At the ωB97M-V/SMD//B3LYP-D4 level, Si-H bond oxidation by aqueous peracetic acid (Si cluster model Si(SiH3)2(OH)-H) (3 more waters included explicitly, 1 mol dm⁻³ etchant, oxidation proceeds stepwise) (remark: this method missed its lab check) shows a Gibbs energy of the reactant complex relative to the separated reactants (25 °C) of 16.6 kJ/mol, a Gibbs energy of the first transition state relative to the separated reactants (Si-O forms, 25 °C) of 83.1 kJ/mol, a Gibbs energy of the first intermediate relative to the separated reactants (adduct, 25 °C) of 67.9 kJ/mol, a Gibbs energy of the second transition state relative to the separated reactants (2 H transfers, 25 °C) of 68.8 kJ/mol, a Gibbs energy of the second intermediate relative to the separated reactants (adduct, 25 °C) of 30.2 kJ/mol and a Gibbs energy of the third transition state relative to the separated reactants (H-O forms, Si-H breaks, O-O breaks and 3 H transfers, 25 °C) of 97.9 kJ/mol. At the PBE0-D3(BJ)/SMD//B3LYP-D4 level, Ga(OH)2(H2O)–OGa(OH)2(H2O) + H2O (aqueous Ga–O cleavage, Ga2O3 cluster model) (3 extra explicit H2O, pure water, hydrolysis reaction) (remark: this method missed its lab check; includes the metal's uptake of water; the metal may hold too few waters; forms with a further bridge, which can be much lower, were left out) shows a Gibbs energy of the reactant complex relative to the separated reactants (25 °C) of -13.0 kJ/mol, a Gibbs energy of the transition state relative to the separated reactants (Ga-O breaks, 25 °C) of 23.1 kJ/mol and a Gibbs energy of the product complex relative to the separated reactants (25 °C) of -6.9 kJ/mol. According to DLPNO-CCSD(T)/CBS//B3LYP-D4 plus ωB97M-V/SMD solvation, the aqueous cleavage of the Si-O bond of Si(OH)3-OSiH3 (a cluster model of SiO2) by water (helped by F⁻) (3 further explicit waters, etchant at 1 mol/L, associative path) (remark: this method missed its lab check) has a Gibbs energy of the reactant complex relative to the separated reactants (25 °C) of 12.7 kJ/mol, a Gibbs energy of the first transition state relative to the separated reactants (Si-O forms and H transfer, 25 °C) of 75.8 kJ/mol, a Gibbs energy of the intermediate relative to the separated reactants (adduct, 25 °C) of 55.6 kJ/mol, a Gibbs energy of the second transition state relative to the separated reactants (Si-O breaks and H transfer, 25 °C) of 76.2 kJ/mol and a Gibbs energy of the product complex relative to the separated reactants (25 °C) of 23.8 kJ/mol. At the LC-ωPBE-D3(BJ)/SMD//B3LYP-D4 level, the breaking of the germanium-germanium bond in GeH2(OH)-GeH3 (a molecular model of germanium) by liquid water (3 additional explicit water molecules, pure water, direct pathway without an adduct) (remark: this method missed its lab check) shows a Gibbs energy of the reactant complex relative to the separated reactants (25 °C) of 16.2 kJ/mol, a Gibbs energy of the first transition state relative to the separated reactants (Ge-O forms, Ge-Ge breaks and H transfer, 25 °C) of 160.1 kJ/mol, a Gibbs energy of the intermediate relative to the separated reactants (with the bond broken and a new group on the center, 25 °C) of 148.7 kJ/mol and a Gibbs energy of the product complex relative to the separated reactants (25 °C) of 10.1 kJ/mol. According to PBE0-D3(BJ)/SMD//B3LYP-D4, the reaction in which HF2⁻, accompanied by NH4⁺, splits the Si–N bond of the silicon nitride model fragment Si(OH)3-NH2 in an aqueous medium (extra explicit H2O: 3, etchant: 1 mol/L, preassociated, mechanism: associative) (remark: this method missed its lab check) has a Gibbs energy of the reactant complex relative to the separated reactants (25 °C) of -6.2 kJ/mol, a Gibbs energy of the first transition state relative to the separated reactants (Si-F forms, 25 °C) of 18.6 kJ/mol, a Gibbs energy of the intermediate relative to the separated reactants (adduct, 25 °C) of -32.0 kJ/mol, a Gibbs energy of the second transition state relative to the separated reactants (Si-N breaks, 25 °C) of -15.3 kJ/mol and a Gibbs energy of the product complex relative to the separated reactants (25 °C) of -50.5 kJ/mol. At the LC-ωPBE-D3(BJ)/SMD//B3LYP-D4 level, the scission of the Si-N bond of Si(OH)3-N(SiH3)2 (a Si3N4 model cluster) by HF2⁻ in aqueous solution (with 3 extra explicit water molecules and 1 M etchant, via an associative route) (remark: this method missed its lab check) shows a Gibbs energy of the reactant complex relative to the separated reactants (25 °C) of 14.5 kJ/mol, a Gibbs energy of the first transition state relative to the separated reactants (Si-F forms, 25 °C) of 59.6 kJ/mol, a Gibbs energy of the first intermediate relative to the separated reactants (adduct, 25 °C) of 35.2 kJ/mol, a Gibbs energy of the second transition state relative to the separated reactants (H transfer, 25 °C) of 70.1 kJ/mol, a Gibbs energy of the second intermediate relative to the separated reactants (adduct, 25 °C) of 24.2 kJ/mol and a Gibbs energy of the third transition state relative to the separated reactants (Si-N breaks, 25 °C) of 30.0 kJ/mol. At the ωB97M-V/C-PCM//B3LYP-D4 level, Si–N bond cleavage in SiH(NH2)2–NHSiH3 (cluster model of H-rich nitride or polysilazane) by HF with H3O⁺ in aqueous solution (extra explicit H2O: 3, etchant: 1 mol/L, preassociated, mechanism: associative) (remark: this method missed its lab check) shows a Gibbs energy of the reactant complex relative to the separated reactants (25 °C) of -36.0 kJ/mol, a Gibbs energy of the first transition state relative to the separated reactants (Si-F forms and 4 H transfers, 25 °C) of -22.5 kJ/mol, a Gibbs energy of the first intermediate relative to the separated reactants (adduct, 25 °C) of -114.5 kJ/mol, a Gibbs energy of the second transition state relative to the separated reactants (Si-O forms, 25 °C) of -101.4 kJ/mol, a Gibbs energy of the second intermediate relative to the separated reactants (adduct, 25 °C) of -107.4 kJ/mol and a Gibbs energy of the third transition state relative to the separated reactants (3 H transfers, 25 °C) of -81.0 kJ/mol. According to PBE0-D3(BJ)/SMD//B3LYP-D4, the aqueous cleavage of the Si-C bond of Si(OH)3-C≡CH (a cluster model of a low-k film, as made or after a plasma) by HF (with 3 extra explicit water molecules and 1 M etchant, via an associative route) (remark: this method missed its lab check) has a Gibbs energy of the reactant complex relative to the separated reactants (25 °C) of 11.8 kJ/mol, a Gibbs energy of the first transition state relative to the separated reactants (Si-F forms and 2 H transfers, 25 °C) of 55.5 kJ/mol, a Gibbs energy of the intermediate relative to the separated reactants (adduct, 25 °C) of 33.1 kJ/mol, a Gibbs energy of the second transition state relative to the separated reactants (Si-C breaks and 2 H transfers, 25 °C) of 82.6 kJ/mol and a Gibbs energy of the product complex relative to the separated reactants (25 °C) of -61.6 kJ/mol. According to ωB97M-V/SMD//B3LYP-D4, the Si–O bond-breaking reaction of water with Si(OH)2F-OSi(OH)3 (a cluster mimicking SiO2) promoted by F⁻(aq) (with 3 extra explicit water molecules and 1 M etchant, via an associative route) (remark: this method missed its lab check) has a Gibbs energy of the reactant complex relative to the separated reactants (25 °C) of -10.4 kJ/mol, a Gibbs energy of the first intermediate relative to the separated reactants (adduct, 25 °C) of 16.1 kJ/mol, a Gibbs energy of the second transition state relative to the separated reactants (H transfer, 25 °C) of 29.4 kJ/mol, a Gibbs energy of the second intermediate relative to the separated reactants (adduct, 25 °C) of 24.8 kJ/mol, a Gibbs energy of the third transition state relative to the separated reactants (Si-O breaks and H transfer, 25 °C) of 43.7 kJ/mol and a Gibbs energy of the product complex relative to the separated reactants (25 °C) of 6.0 kJ/mol. According to PBE0-D3(BJ)/SMD//B3LYP-D4, the aqueous cleavage of the Si-N bond of Si(OH)3-NH2 (a cluster model of silicon nitride) by H3PO4 (4 further explicit waters, etchant at 1 mol/L, associative path) (remark: this method missed its lab check) has a Gibbs energy of the reactant complex relative to the separated reactants (25 °C) of -19.6 kJ/mol, a Gibbs energy of the first transition state relative to the separated reactants (Si-O forms, 25 °C) of -3.2 kJ/mol, a Gibbs energy of the intermediate relative to the separated reactants (adduct, 25 °C) of -30.2 kJ/mol, a Gibbs energy of the second transition state relative to the separated reactants (Si-N breaks, 25 °C) of -6.5 kJ/mol and a Gibbs energy of the product complex relative to the separated reactants (25 °C) of -73.7 kJ/mol. According to r²SCAN-D4/SMD//B3LYP-D4, the Ge–Ge bond-breaking reaction between water and Ge(GeH3)(SiH3)(OH)-GeH3 (a cluster representing SiGe) under aqueous conditions (3 additional explicit water molecules, pure water, direct pathway without an adduct) (remark: this method missed its lab check) has a Gibbs energy of the reactant complex relative to the separated reactants (25 °C) of 12.6 kJ/mol, a Gibbs energy of the transition state relative to the separated reactants (Ge-O forms, Ge-Ge breaks and H transfer, 25 °C) of 140.4 kJ/mol and a Gibbs energy of the product complex relative to the separated reactants (25 °C) of 19.2 kJ/mol. According to DLPNO-CCSD(T)/CBS//B3LYP-D4 plus ωB97M-V/SMD solvation, Ge-Si bond breaking by HF2⁻(aq) in SiGe modeled as a Ge(SiH3)(OH)2-SiH3 cluster (with 3 extra explicit water molecules and 1 M etchant, via an associative route) (remark: this method missed its lab check) has a Gibbs energy of the reactant complex relative to the separated reactants (25 °C) of 20.0 kJ/mol, a Gibbs energy of the first transition state relative to the separated reactants (Ge-F forms, 25 °C) of 51.5 kJ/mol, a Gibbs energy of the first intermediate relative to the separated reactants (adduct, 25 °C) of 36.4 kJ/mol, a Gibbs energy of the second transition state relative to the separated reactants (Ge-Si breaks, 25 °C) of 147.1 kJ/mol, a Gibbs energy of the second intermediate relative to the separated reactants (with the bond broken and a new group on the center, 25 °C) of 137.1 kJ/mol and a Gibbs energy of the third transition state relative to the separated reactants (H transfer, 25 °C) of 137.4 kJ/mol.